Calculations on Fe4Ni (#87) with PBEsol yield a magnetic moment of 2.15 μB/atom. As measured, Fe0.8Ni0.2 (alloy) has a saturation moment per atom of 2.22 μB.

Calculations on the (010) surface of CoFe (Cmmm) (15.9 Å film) with PBEsol yield a magnetic moment of 2.19 μB/atom.

Calculations on the (001) facet of Co4Fe (#12) (film 5.3 angstroms in thickness) with PBEsol yield a magnetic moment of 1.91 μB/atom.

With r2SCAN, we obtain for the (11-20) facet of CaMn2P2 (#164) (film 5.6 angstroms in thickness) a magnetic moment of 1.24 μB/atom.

Calculations on spinel CoO4Rh2 with LDA yield a magnetic moment of 0.43 μB/atom.

With PBE, we obtain for CoFe4 (#87) a magnetic moment of 2.35 μB/atom.

With PBEsol, we obtain for the (11-20) surface of CoNi (P-6m2) (7.3 Å film) a magnetic moment of 1.24 μB/atom.

Calculations on Au4Cr (#87) with r2SCAN yield a magnetic moment of 0.83 μB/atom.

Calculations on EuGe2Si2Sr (#44) with PBEsol yield a magnetic moment of 1.13 μB/atom.

Calculations on AgFe (#123) with PBE yield a magnetic moment of 1.44 μB/atom.

With PBE, we obtain for the (100) facet of BaGeMn (#129) (film 3.9 angstroms in thickness) (remark: doubtful: this method may have relaxed the cell to another structure than the given one) a magnetic moment of 0.90 μB/atom.

Calculations on MnCoAl2 (P4/mmm) with PBEsol yield a magnetic moment of 0.38 μB/atom.

With HSE06, we obtain for a two-dimensional crystal of pyrochroite H2MnO2 (#164) (2-layer) (remark: not the ground state) a magnetic moment of 1.00 μB/atom.

Calculations on CdFe2O24P6Sb2 (#148) with PBE+U yield a magnetic moment of 0.29 μB/atom.

With PBE, we obtain for the (11-20) facet of AlCoNi (#156) (film 5.2 angstroms in thickness) a magnetic moment of 0.53 μB/atom.

With PBEsol, we obtain for NaCl-type HoN a magnetic moment of 2.00 μB/atom. Experimentally, HoN (Fm-3m) has a saturation moment per atom of 4.6 μB (0 K).